Relaxed structures from a DFT study of a Si vacancy near the interface of SiO2 on Si(111)

They can include metastable forms and reference structures, such as a clean host or a free molecule. Learned potentials proposed many of the starting structures, and made any amorphous part.

A periodic cell (H6O85Si181, charge -4), relaxed in r2SCAN:
272
Lattice="11.5491 0 0 0 13.3358 0 -0.2515 0.7446 30.4363" pbc="T T T"
Si 9.524 3.662 0.58
Si 7.594 0.233 0.661
Si 11.416 0.314 0.706
Si 1.818 10.315 0.744
Si 9.572 10.297 0.7
Si 5.587 10.376 0.726
Si 3.756 0.43 0.796
Si 1.928 3.5 0.76
Si 5.64 3.639 0.82
Si 0.011 6.98 0.792
Si 3.739 6.976 0.773
Si 7.596 6.899 0.87
Si 7.617 2.502 1.393
Si 7.573 9.21 1.385
Si 11.435 2.541 1.457
Si 1.871 5.771 1.522
Si 9.593 5.853 1.507
Si 3.725 9.199 1.549
Si 9.518 12.507 1.492
Si 1.829 12.561 1.45
Si 5.65 12.57 1.532
Si 5.643 5.851 1.607
Si 11.466 9.214 1.595
Si 3.789 2.541 1.773
Si 7.629 2.514 3.791
Si 11.45 2.502 3.846
Si 7.607 9.208 3.797
Si 1.793 12.538 3.829
Si 9.558 12.512 3.846
Si 1.84 5.841 3.895
Si 5.668 5.861 3.944
Si 9.581 5.871 3.874
Si 3.746 9.202 3.901
Si 5.668 12.534 3.891
Si 11.46 9.331 3.967
Si 3.755 2.53 4.067
Si 9.515 1.391 4.628
Si 7.635 4.737 4.616
Si 5.691 8.1 4.649
Si 9.545 8.121 4.644
Si 7.615 11.417 4.636
Si 1.812 1.382 4.707
Si 5.721 1.415 4.686
Si 11.469 4.713 4.661
Si 1.804 8.098 4.663
Si 3.721 11.437 4.662
Si 3.753 4.765 4.75
Si 11.453 11.567 4.88
Si 9.715 1.131 6.966
Si 5.723 1.391 7.035
Si 7.692 4.686 6.982
Si 11.477 4.686 7.014
Si 5.699 8.042 7.009
Si 1.796 8.204 7.021
Si 9.57 8.2 7.022
Si 3.731 11.386 7.033
Si 7.636 11.356 7.009
Si 1.635 1.136 7.056
Si 3.713 4.715 7.079
Si 11.456 12.487 7.405
Si 3.745 0.295 7.749
Si 7.654 0.258 7.739
Si 9.586 3.434 7.709
Si 1.81 3.451 7.742
Si 11.463 6.959 7.745
Si 9.721 10.51 7.745
Si 5.717 3.633 7.752
Si 3.714 6.987 7.761
Si 7.672 6.956 7.754
Si 5.683 10.27 7.758
Si 1.649 10.514 7.767
Si 11.456 13.385 9.897
Si 1.822 3.523 10.093
Si 9.578 3.534 10.061
Si 5.731 3.567 10.098
Si -0.06 6.928 10.106
Si 3.772 6.903 10.11
Si 7.634 6.899 10.123
Si 1.852 10.231 10.093
Si 5.706 10.238 10.12
Si 9.542 10.253 10.096
Si 7.651 13.539 10.1
Si 3.766 13.563 10.126
Si 11.454 2.299 10.766
Si 9.582 5.775 10.848
Si 7.656 2.43 10.858
Si 3.792 2.475 10.859
Si 1.848 5.759 10.874
Si 5.694 5.778 10.887
Si -0.085 9.142 10.919
Si 3.767 9.123 10.874
Si 7.644 9.13 10.899
Si 1.821 12.432 10.883
Si 9.558 12.445 10.948
Si 5.711 12.462 10.909
Si -0.074 2.41 13.133
Si 7.676 2.426 13.21
Si 3.822 2.507 13.212
Si 1.88 5.779 13.241
Si 9.596 5.787 13.203
Si 3.776 9.118 13.212
Si 1.841 12.409 13.222
Si 5.696 5.769 13.254
Si -0.092 9.101 13.302
Si 7.648 9.131 13.267
Si 5.713 12.45 13.279
Si 9.506 12.452 13.317
Si 1.893 1.332 13.82
Si 7.675 4.659 13.91
Si 5.709 8.011 13.942
Si 5.73 1.368 13.991
Si -0.039 4.635 13.964
Si 1.876 7.999 14.026
Si 3.778 11.32 14.012
Si 9.592 1.348 14.084
Si 9.525 7.97 14.105
Si -0.112 11.338 14.051
Si 3.778 4.694 14.15
Si 7.6 11.318 14.171
Si 1.943 1.318 16.106
Si 7.705 4.632 16.231
Si 5.733 1.384 16.337
Si -0.011 4.661 16.326
Si 5.709 8.014 16.259
Si 1.899 8.003 16.386
Si 3.755 11.305 16.358
Si 11.389 11.333 16.411
Si 9.625 1.377 16.481
Si 9.489 7.917 16.507
Si 3.785 4.705 16.601
Si 7.556 11.299 16.598
Si 0.086 13.591 17.048
Si 3.819 13.551 17.008
Si 1.83 3.423 17.125
Si 5.81 3.61 17.133
Si 7.466 6.763 17.146
Si -0.027 6.879 17.132
Si 1.78 10.24 17.078
Si 7.629 13.615 17.145
Si 9.628 3.641 17.213
Si 3.869 7.017 17.293
Si 5.571 10.126 17.273
Si 9.505 10.139 17.29
H 3.779 13.587 18.49
O 1.54 2.982 18.726
O 6.937 6.445 18.721
O 1.669 10.273 18.727
O 0.548 13.765 18.653
O 7.45 0.514 18.787
O 6.135 3.845 18.761
O 9.742 3.864 18.874
O 4.149 7.399 18.921
O 5.257 9.819 18.907
O 9.564 9.946 18.962
Si 1.21 1.617 19.524
Si 0.164 6.781 19.458
Si 6.569 5.143 19.631
Si 4.544 8.69 19.847
H 1.189 5.8 19.889
O 10.248 6.247 20.033
O 0.602 8.24 20.104
Si 1.62 9.513 20.133
O 7.974 11.667 20.13
Si 8.043 13.276 20.148
Si 9.523 4.791 20.188
O 2.553 1.086 20.267
Si 8.91 10.372 20.366
O 9.562 13.767 20.36
O 7.929 4.861 20.469
O 3.145 9.143 20.536
O 0.158 1.896 20.726
O 5.321 5.358 20.671
O 7.995 9.229 21.054
O 5.533 8.468 21.152
O 1.119 10.592 21.23
Si 10.673 0.876 21.431
O 10.05 10.714 21.448
O 7.219 13.826 21.4
O 4.779 1.417 21.55
O 10.139 4.139 21.523
Si 3.178 1.473 21.688
O -0.112 12.881 21.935
Si 6.716 9.151 22.041
Si -0.105 11.267 22.013
O 2.719 2.968 22.134
Si 5.199 5.508 22.271
Si 6.046 0.89 22.387
O 1.406 6.836 22.611
O 6.321 10.622 22.604
O 10.052 1.755 22.657
O 6.644 6.09 22.68
O 3.954 6.442 22.77
O 2.671 13.782 22.848
Si 10.437 3.33 22.868
H 0.635 7.281 22.968
O 5.12 4.103 23.074
O 0.427 3.443 23.264
O 5.585 12.981 23.281
O 6.609 2.008 23.395
Si 1.995 3.393 23.524
O 7.112 8.405 23.451
Si 2.569 6.35 23.63
O 0.016 10.832 23.556
Si 6.055 11.572 23.879
Si 7.03 6.892 24.012
O 9.678 3.987 24.123
O 2.459 4.811 24.079
Si 5.988 3.277 24.154
Si 2.287 0.709 24.407
O 8.437 6.326 24.613
O 2.357 2.299 24.658
O 0.768 13.598 24.669
O 7.215 4.071 24.81
O 4.833 11.055 24.796
O 2.314 10.89 24.941
O 7.344 11.772 24.854
H 9.88 13.085 24.867
O 2.39 7.145 25.04
Si 0.733 10.586 24.969
Si 8.645 4.762 25.065
O 5.809 6.63 25.066
O 0.608 9.023 25.303
O 5.012 2.858 25.366
O 3.327 13.253 25.356
Si 3.563 11.665 25.59
Si 11.122 13.072 25.635
Si 1.495 7.95 26.127
O 0.03 11.559 26.051
Si 7.545 12.018 26.453
O 9.095 4.684 26.611
Si 5.751 6.277 26.657
O 7.517 13.591 26.814
O 10.959 0.66 26.932
Si 5.062 3.263 26.938
O 8.949 11.35 26.903
O 5.793 4.709 27.026
O 0.371 7.163 27.008
O 7.08 7.005 27.165
O 2.513 8.623 27.187
O 3.77 11.446 27.176
O 4.389 6.824 27.294
O 6.363 11.303 27.257
O 3.6 3.35 27.58
O 5.881 2.126 27.721
O 8.44 2.467 27.793
O 10.908 3.171 27.786
O 10.63 9.409 27.757
O 1.55 1.81 27.925
Si 9.402 3.746 27.909
Si 7.285 1.376 27.968
O 4.931 9.248 28.021
Si 5.033 10.859 28.026
Si -0.048 1.685 28.055
O 9.492 7.085 28.122
Si 10.924 7.838 28.116
Si 3.789 8.111 28.054
Si 9.311 10.302 28.091
O 8.067 9.259 28.183
Si 7.984 7.65 28.311
Si 2.667 2.677 28.718
O 9.21 4.481 29.331
O 7.304 0.74 29.438
O 11.049 1.1 29.479
O 3.385 7.726 29.545
O 9.465 11.101 29.47
O 5.072 11.381 29.53
O 3.51 1.623 29.615
O 1.96 3.862 29.579
O 0.018 7.73 29.576
O 7.264 7.282 29.682
H 1.562 10.976 29.685
H 5.209 4.425 29.772

A periodic cell (H6O85Si181, charge -4), relaxed in r2SCAN:
272
Lattice="11.5491 0 0 0 13.3358 0 -0.2515 0.7446 30.4363" pbc="T T T"
Si 9.535 3.613 0.586
Si 7.616 0.202 0.68
Si 11.432 0.286 0.724
Si 1.842 10.288 0.745
Si 5.604 10.339 0.718
Si 9.585 10.269 0.696
Si 3.768 0.389 0.816
Si 1.941 3.449 0.775
Si 0.024 6.906 0.751
Si 3.748 6.934 0.768
Si 5.655 3.582 0.852
Si 7.608 6.853 0.866
Si 7.641 2.46 1.433
Si 7.588 9.169 1.373
Si 11.447 2.506 1.486
Si 1.887 5.719 1.514
Si 9.604 5.802 1.499
Si 11.483 9.139 1.516
Si 3.744 9.159 1.543
Si 1.837 12.529 1.487
Si 5.669 12.529 1.534
Si 9.54 12.475 1.524
Si 5.653 5.809 1.604
Si 3.794 2.492 1.809
Si 7.677 2.441 3.84
Si 7.618 9.166 3.784
Si 11.459 2.457 3.88
Si 1.865 5.772 3.883
Si 5.68 5.81 3.941
Si 9.587 5.799 3.865
Si 3.766 9.165 3.894
Si 11.474 9.181 3.877
Si 1.81 12.516 3.874
Si 5.689 12.501 3.895
Si 9.573 12.499 3.891
Si 3.745 2.45 4.108
Si 7.641 4.682 4.62
Si 1.838 8.02 4.629
Si 9.542 8.042 4.61
Si 5.705 8.057 4.644
Si 7.631 11.377 4.631
Si 5.739 1.375 4.707
Si 3.771 4.701 4.75
Si 11.485 4.675 4.674
Si 3.742 11.401 4.663
Si 1.783 1.347 4.828
Si 9.563 1.361 4.772
Si 11.471 11.382 4.751
Si 7.674 4.68 6.985
Si 11.489 4.674 7.029
Si 1.854 8.067 6.987
Si 5.711 8.069 7.006
Si 9.554 8.076 6.987
Si 3.737 11.414 7.031
Si 7.662 11.386 6.999
Si 5.739 1.312 7.054
Si 3.759 4.683 7.079
Si 11.469 11.749 7.12
Si 1.461 1.169 7.219
Si 9.944 1.158 7.151
Si 3.673 0.343 7.741
Si 7.761 0.298 7.721
Si 9.569 3.473 7.706
Si 5.732 3.572 7.742
Si 11.48 6.923 7.737
Si 1.741 10.318 7.704
Si 9.648 10.324 7.718
Si 1.839 3.475 7.75
Si 3.775 6.932 7.758
Si 7.635 6.924 7.75
Si 5.697 10.306 7.753
Si 11.465 0.263 9.607
Si 3.758 0.25 10.111
Si 1.829 3.579 10.099
Si 5.739 3.583 10.092
Si 9.59 3.581 10.061
Si -0.056 6.946 10.103
Si 3.784 6.942 10.108
Si 7.638 6.94 10.121
Si 1.831 10.289 10.066
Si 5.711 10.281 10.115
Si 9.568 10.312 10.093
Si 7.678 13.559 10.079
Si -0.08 2.363 10.787
Si 3.789 2.505 10.848
Si 7.671 2.454 10.843
Si 3.757 9.177 10.846
Si 1.732 12.535 10.78
Si 1.866 5.804 10.879
Si 5.7 5.804 10.881
Si 9.573 5.808 10.851
Si -0.083 9.164 10.902
Si 7.656 9.182 10.883
Si 5.72 12.509 10.889
Si 9.661 12.553 10.854
Si -0.079 2.473 13.14
Si 1.826 12.448 13.137
Si 3.817 2.534 13.199
Si 7.675 2.456 13.197
Si 1.877 5.815 13.245
Si 5.696 5.799 13.247
Si 9.591 5.83 13.204
Si 3.767 9.162 13.191
Si 9.513 12.488 13.24
Si -0.093 9.144 13.287
Si 7.645 9.178 13.252
Si 5.713 12.483 13.261
Si 1.878 1.363 13.805
Si 7.671 4.69 13.911
Si 5.7 8.051 13.929
Si 5.723 1.402 13.985
Si -0.051 4.68 13.985
Si 1.868 8.037 14.024
Si -0.117 11.389 14.024
Si 3.757 11.373 13.986
Si 9.588 1.374 14.067
Si 3.772 4.723 14.147
Si 9.518 8.016 14.099
Si 7.609 11.372 14.152
Si 1.926 1.344 16.094
Si 7.698 4.663 16.232
Si 5.722 1.411 16.333
Si -0.018 4.706 16.343
Si 5.693 8.051 16.254
Si 3.748 11.341 16.343
Si 1.888 8.04 16.387
Si 11.38 11.363 16.392
Si 9.608 1.403 16.472
Si 9.474 7.957 16.504
Si 3.776 4.731 16.602
Si 7.542 11.328 16.585
Si 0.068 13.619 17.047
Si 3.8 13.584 17.005
Si 1.818 3.449 17.13
Si 5.804 3.637 17.136
Si 7.449 6.796 17.145
Si -0.041 6.928 17.144
Si 1.772 10.279 17.079
Si 7.612 13.64 17.148
Si 9.62 3.67 17.217
Si 3.854 7.046 17.293
Si 5.558 10.162 17.278
Si 9.491 10.176 17.29
H 3.758 13.621 18.487
O 0.534 13.784 18.649
O 1.534 2.995 18.728
O 6.915 6.472 18.717
O 1.657 10.308 18.728
O 7.43 0.53 18.791
O 6.137 3.867 18.762
O 9.736 3.896 18.876
O 4.132 7.427 18.92
O 5.237 9.848 18.91
O 9.556 9.973 18.961
Si 1.198 1.631 19.526
Si 0.154 6.827 19.465
Si 6.563 5.167 19.632
Si 4.53 8.715 19.849
H 1.19 5.846 19.874
O 10.244 6.279 20.039
O 0.59 8.282 20.119
Si 1.611 9.552 20.138
O 7.959 11.678 20.13
Si 8.028 13.287 20.148
Si 9.521 4.822 20.191
O 2.534 1.09 20.272
Si 8.9 10.387 20.369
O 9.548 13.78 20.351
O 7.927 4.897 20.467
O 3.134 9.173 20.54
O 0.14 1.913 20.722
O 5.315 5.366 20.672
O 5.524 8.479 21.148
O 7.991 9.237 21.055
O 1.114 10.636 21.23
Si 10.652 0.897 21.428
O 10.042 10.731 21.448
O 7.21 13.831 21.405
O 10.141 4.17 21.525
O 4.766 1.409 21.551
Si 3.166 1.47 21.693
O -0.136 12.906 21.946
Si 6.71 9.154 22.041
Si -0.117 11.292 22.018
O 2.714 2.967 22.137
Si 5.193 5.508 22.274
Si 6.036 0.891 22.391
O 10.023 1.781 22.645
O 1.39 6.82 22.599
O 6.316 10.626 22.601
O 6.64 6.088 22.682
O 3.945 6.442 22.761
Si 10.429 3.349 22.866
O 2.658 13.781 22.853
H 0.626 7.275 22.957
O 5.112 4.106 23.082
O 0.421 3.434 23.264
O 5.582 12.983 23.289
O 6.599 2.012 23.393
Si 1.988 3.392 23.528
O 7.098 8.403 23.451
Si 2.559 6.348 23.619
O 0.007 10.848 23.558
Si 6.052 11.571 23.881
Si 7.019 6.89 24.017
O 9.679 4.011 24.122
O 2.45 4.811 24.079
Si 5.983 3.278 24.16
Si 2.28 0.708 24.416
O 8.422 6.33 24.63
O 2.354 2.299 24.662
O 0.762 13.599 24.683
O 7.215 4.068 24.81
O 4.827 11.052 24.792
O 2.308 10.89 24.94
O 7.344 11.76 24.852
H 9.875 13.084 24.881
O 2.385 7.155 25.02
Si 0.727 10.588 24.968
Si 8.64 4.764 25.075
O 5.791 6.615 25.06
O 0.596 9.024 25.291
O 5.015 2.852 25.376
O 3.324 13.25 25.359
Si 3.559 11.662 25.59
Si 11.118 13.067 25.649
Si 1.477 7.941 26.109
O 0.026 11.553 26.058
Si 7.547 11.982 26.455
O 9.095 4.662 26.617
Si 5.731 6.267 26.654
O 7.52 13.549 26.835
O 8.948 11.3 26.894
Si 5.078 3.246 26.952
O 5.793 4.702 27.035
O 0.343 7.136 26.957
O 10.956 13.98 26.952
O 7.046 7.022 27.158
O 2.481 8.601 27.192
O 6.361 11.255 27.242
O 3.77 11.437 27.175
O 4.358 6.801 27.277
O 3.62 3.311 27.603
O 5.911 2.113 27.726
O 8.472 2.425 27.775
O 10.927 3.156 27.791
O 10.632 9.374 27.787
O 1.563 1.777 27.925
Si 9.415 3.717 27.909
Si 7.307 1.349 27.978
Si 3.765 8.086 28.047
O 4.906 9.223 28.01
Si 5.029 10.831 28.018
Si -0.035 1.667 28.069
O 9.47 7.054 28.084
Si 10.911 7.788 28.093
Si 9.313 10.277 28.103
O 8.068 9.239 28.222
Si 7.971 7.627 28.309
Si 2.682 2.631 28.733
O 9.21 4.437 29.336
O 7.335 0.727 29.453
O 11.071 1.086 29.496
O 0.024 7.608 29.535
O 3.379 7.695 29.54
O 9.462 11.109 29.464
O 5.085 11.352 29.522
O 3.512 1.568 29.631
O 1.973 3.811 29.595
O 7.267 7.23 29.679
H 1.615 10.989 29.684
H 5.229 4.349 29.802

A periodic cell (H6O85Si181, charge -3, net moment 1 μB), relaxed in r2SCAN:
272
Lattice="11.5491 0 0 0 13.3358 0 -0.2515 0.7446 30.4363" pbc="T T T"
Si 9.499 3.604 0.584
Si 7.58 0.197 0.674
Si 11.417 0.282 0.724
Si 0.008 6.882 0.742
Si 1.828 10.288 0.742
Si 5.585 10.337 0.711
Si 9.564 10.257 0.684
Si 3.742 0.389 0.846
Si 1.914 3.439 0.805
Si 3.726 6.924 0.763
Si 5.562 3.55 0.922
Si 7.582 6.831 0.86
Si 7.585 2.458 1.419
Si 7.565 9.154 1.358
Si 11.412 2.5 1.489
Si 1.871 5.71 1.523
Si 9.582 5.791 1.495
Si 11.47 9.122 1.485
Si 3.728 9.152 1.533
Si 1.816 12.524 1.498
Si 5.644 12.523 1.543
Si 9.514 12.468 1.495
Si 5.622 5.795 1.608
Si 3.706 2.453 1.926
Si 7.571 2.454 3.811
Si 11.457 9.121 3.836
Si 7.595 9.152 3.768
Si 11.474 2.44 3.882
Si 1.854 5.752 3.888
Si 5.643 5.797 3.943
Si 9.573 5.781 3.857
Si 3.754 9.167 3.886
Si 5.655 12.503 3.9
Si 9.532 12.479 3.851
Si 1.802 12.564 3.888
Si 3.601 2.391 4.249
Si 9.503 1.382 4.612
Si 7.617 4.687 4.605
Si 1.837 8.004 4.618
Si 5.686 8.047 4.64
Si 9.517 8.027 4.594
Si 11.466 11.345 4.602
Si 7.598 11.366 4.613
Si 5.665 1.371 4.734
Si 11.468 4.664 4.679
Si 3.716 11.398 4.669
Si 3.745 4.675 4.781
Si 1.62 1.28 5.123
Si 9.665 1.346 6.961
Si 0.036 4.678 7.031
Si 7.659 4.691 6.968
Si 1.868 8.047 6.975
Si 5.73 8.068 6.998
Si 9.567 8.072 6.968
Si 7.646 11.394 6.979
Si -0.037 11.458 6.952
Si 3.794 11.476 7.036
Si 5.685 1.324 7.078
Si 3.718 4.693 7.108
Si 0.278 0.436 7.445
Si 7.693 0.292 7.742
Si 3.562 0.417 7.697
Si 1.877 3.316 7.654
Si 5.716 3.594 7.74
Si 9.603 3.591 7.71
Si -0.061 6.925 7.731
Si 7.651 6.929 7.747
Si 1.865 10.284 7.714
Si 5.708 10.297 7.749
Si 9.595 10.309 7.736
Si 3.8 6.941 7.758
Si 0.022 0.298 9.902
Si 3.836 0.278 10.046
Si 1.895 3.608 9.999
Si 7.692 0.25 10.092
Si 5.757 3.603 10.085
Si 9.601 3.6 10.064
Si -0.024 6.947 10.093
Si 7.661 6.949 10.117
Si 3.806 6.952 10.106
Si 1.864 10.277 10.073
Si 5.739 10.294 10.109
Si 9.599 10.302 10.103
Si -0.017 2.483 10.807
Si 3.814 2.517 10.835
Si 1.889 12.508 10.817
Si 7.686 2.479 10.852
Si 1.895 5.8 10.87
Si 5.724 5.82 10.883
Si 9.6 5.83 10.854
Si -0.049 9.158 10.911
Si 3.795 9.178 10.854
Si 7.673 9.189 10.886
Si 5.745 12.516 10.899
Si 9.648 12.54 10.861
Si -0.042 2.488 13.162
Si 7.699 2.473 13.202
Si 3.848 2.55 13.186
Si 1.909 5.83 13.236
Si 5.721 5.811 13.246
Si 9.616 5.841 13.205
Si 3.793 9.173 13.196
Si 1.865 12.462 13.171
Si -0.064 9.149 13.294
Si 7.674 9.186 13.253
Si 5.751 12.496 13.265
Si 9.558 12.507 13.257
Si 1.919 1.381 13.813
Si 7.696 4.706 13.914
Si 5.727 8.061 13.928
Si 5.748 1.415 13.987
Si -0.019 4.702 13.985
Si 1.898 8.047 14.032
Si -0.082 11.392 14.033
Si 3.8 11.38 13.995
Si 9.614 1.397 14.072
Si 3.796 4.734 14.147
Si 9.545 8.026 14.105
Si 7.641 11.378 14.151
Si 1.954 1.356 16.101
Si 7.721 4.673 16.234
Si 5.717 8.055 16.249
Si 5.746 1.422 16.334
Si 0.005 4.714 16.342
Si 3.766 11.355 16.349
Si 1.909 8.052 16.392
Si 11.402 11.373 16.399
Si 9.633 1.415 16.475
Si 9.498 7.965 16.51
Si 3.799 4.741 16.601
Si 7.578 11.341 16.583
Si 0.093 13.63 17.046
Si 3.827 13.597 17.012
Si 1.84 3.46 17.133
Si 5.826 3.648 17.137
Si 7.471 6.804 17.148
Si -0.017 6.934 17.145
Si 1.792 10.289 17.087
Si 9.642 3.683 17.219
Si 7.637 13.652 17.151
Si 3.876 7.056 17.29
Si 5.583 10.168 17.264
Si 9.515 10.184 17.298
H 3.784 13.636 18.493
O 0.555 0.462 18.644
O 1.549 3.007 18.725
O 6.931 6.483 18.713
O 1.669 10.33 18.731
O 7.452 0.536 18.789
O 6.16 3.878 18.758
O 9.756 3.906 18.874
O 4.156 7.439 18.909
O 5.268 9.856 18.892
O 9.569 9.984 18.963
Si 1.213 1.644 19.53
Si 0.183 6.829 19.469
Si 6.58 5.179 19.634
Si 4.558 8.727 19.841
H 1.221 5.847 19.868
O 10.273 6.283 20.038
O 0.62 8.287 20.106
Si 1.634 9.564 20.139
O 7.967 11.687 20.131
Si 9.541 4.83 20.195
Si 8.042 13.296 20.155
O 2.549 1.102 20.269
Si 8.913 10.399 20.374
O 9.564 13.782 20.352
O 7.947 4.912 20.461
O 3.161 9.192 20.524
O 0.149 1.924 20.717
O 5.328 5.374 20.667
O 5.549 8.482 21.132
O 8.011 9.243 21.057
O 1.131 10.636 21.238
Si 10.668 0.902 21.428
O 10.059 10.748 21.443
O 7.221 13.855 21.402
O 4.776 1.419 21.55
O 10.153 4.172 21.526
Si 3.175 1.478 21.696
O -0.109 12.915 21.937
Si 6.727 9.153 22.042
Si -0.1 11.3 22.021
O 2.716 2.972 22.14
Si 5.2 5.51 22.272
Si 6.04 0.894 22.393
O 10.039 1.783 22.645
O 1.398 6.813 22.589
O 6.321 10.62 22.598
O 6.648 6.086 22.68
O 3.951 6.445 22.756
Si 10.436 3.353 22.871
O 2.666 13.785 22.85
H 0.621 7.242 22.951
O 5.118 4.103 23.07
O 0.426 3.45 23.271
O 5.585 12.973 23.269
O 6.59 2.003 23.416
O 7.11 8.399 23.449
Si 1.994 3.398 23.534
Si 2.566 6.349 23.616
O 0.01 10.858 23.56
Si 6.051 11.566 23.876
Si 7.023 6.886 24.017
O 9.673 4.005 24.122
O 2.466 4.815 24.084
Si 5.975 3.28 24.165
Si 2.283 0.709 24.412
O 8.423 6.324 24.638
O 2.353 2.299 24.664
O 0.764 13.597 24.674
O 7.208 4.066 24.817
O 4.824 11.051 24.785
O 7.34 11.756 24.849
O 2.306 10.886 24.944
H 9.875 13.097 24.892
O 2.379 7.165 25.011
Si 0.723 10.592 24.973
Si 8.636 4.757 25.079
O 5.789 6.611 25.053
O 0.583 9.028 25.295
O 4.996 2.877 25.381
O 3.325 13.249 25.356
Si 3.558 11.66 25.586
Si 11.124 13.075 25.65
Si 1.467 7.942 26.104
O 0.024 11.559 26.062
Si 7.539 11.968 26.453
O 9.088 4.647 26.622
Si 5.724 6.274 26.65
O 7.505 13.533 26.841
O 0.334 7.129 26.95
O 8.941 11.285 26.891
Si 5.074 3.26 26.958
O 5.794 4.713 27.049
O 10.977 13.993 26.952
O 7.035 7.043 27.15
O 2.466 8.599 27.195
O 6.358 11.23 27.239
O 3.768 11.436 27.172
O 4.348 6.807 27.267
O 3.623 3.324 27.63
O 5.913 2.122 27.718
O 8.482 2.398 27.781
O 10.926 3.162 27.818
O 10.626 9.364 27.795
Si 9.405 3.705 27.914
Si 7.298 1.341 27.973
O 1.569 1.788 27.962
Si 3.748 8.081 28.049
O 4.886 9.221 28.039
Si 5.021 10.828 28.019
Si -0.03 1.673 28.081
O 9.458 7.044 28.082
Si 10.901 7.775 28.086
Si 9.308 10.269 28.103
Si 7.961 7.622 28.31
O 8.065 9.233 28.251
Si 2.689 2.646 28.763
O 9.173 4.426 29.339
O 7.305 0.723 29.453
O 11.063 1.075 29.5
O 0.011 7.583 29.532
O 3.357 7.673 29.539
O 9.458 11.113 29.459
O 5.081 11.366 29.52
O 1.982 3.823 29.633
O 3.52 1.594 29.673
O 7.252 7.208 29.676
H 1.602 10.995 29.681
H 5.073 4.284 29.881
